Calculated properties

crystal	symmetry	system	functional	remark	result
LuBiC3N6	R3	-2% biaxial strain in the (0001) plane	LAK	-	theoretical direct band gap 3.375 eV
Al<sub>4</sub>Ni<sub>2</sub>PtIr	#107	-1.5% uniaxial strain along [110]	r2SCAN meta-GGA	-	a-axis lattice constant 4.045 Å; unit cell dimension c 12.67 Å; ρ 9.815 g/cm^3; average distance from each atom to its closest neighbor 2.534 Å; shortest center-to-vertex distance in the Ir coordination polyhedron 2.532 Å; largest Ir–ligand distance in the first coordination shell 3.186 Å
Ga<sub>2</sub>In<sub>3</sub>Sb<sub>5</sub>	#119	-	r2SCAN meta-GGA	-	volume per atom 32.6 Å³/atom
Nb<sub>2</sub>CSTe	#156	-	PBEsol+DMFT	-	theoretical E<sub>gap</sub> 0.00 eV
beta-SnS	#63	+3% biaxial strain in the (001) plane, other dimensions held	r2SCAN meta-GGA	-	strain energy per atom 8.273 meV per atom; direction-averaged in-plane stress σ<sub>ip</sub> (positive for tension) 1.695 GPa
Ge<sub>2</sub>N<sub>2</sub>O	#36	+1.12% shear strain between [100] and [010]	DD-r²SCANH	-	theoretical direct band gap 5.602 eV
Au<sub>2</sub>SrGeO<sub>4</sub>	#23	-3% uniaxial strain along [010], other dimensions held	PET-MAD-S 1.6 (machine-learned potential)	-	strain energy per atom 6.174 meV per atom; uniaxial stress (+ tensile, − compressive) -3.956 GPa
Ni<sub>2</sub>HfSi<sub>2</sub>	#139	-1.5% uniaxial strain along [100]	LAK	-	electronic density of states near the Fermi level (within about 0.2 eV) 0.514 states/eV per atom
Ga<sub>2</sub>CuAg<sub>2</sub>	#12	-	GGA-PBEsol	-	ρ 9.116 g/cm^3; average distance from each atom to its closest neighbor 2.702 Å; a-axis lattice constant 8.741 Å; length of lattice vector b 3.806 Å; unit cell dimension c 6.248 Å; conventional unit-cell parameter β 132.8 °
Pu	#70	-	LDA+SOC	doubtful: it relaxed to a cell whose proportions differ from the given one's by over 8%	lowest optical-branch frequency at the BZ center (negative for an imaginary mode) 147.5 cm-1
InAu<sub>2</sub>Fe	#47	+1.5% uniaxial strain along [100]	GGA-PBEsol	-	volume per atom 16.6 Å³/atom
Co<sub>5</sub>WTa<sub>2</sub>	#47	-	SevenNet-0 (machine-learned potential)	without LO-TO splitting	highest Γ-point phonon frequency 201 cm-1
Co<sub>2</sub>W	#12	-	PET-OMat-S (machine-learned potential)	-	volume per atom 12.2 Å³/atom
CO<sub>2</sub>	#62	-	rVV10	-	harmonic mean of the directional hole effective masses 3.660 m_0
AlRuHf<sub>4</sub>C<sub>2</sub>	#187	-	MS1	-	volume per atom 15.7 Å³/atom
Fe<sub>4</sub>WCrTi<sub>6</sub>	#139	-	GGA-PBEsol	-	volume per atom 13.2 Å³/atom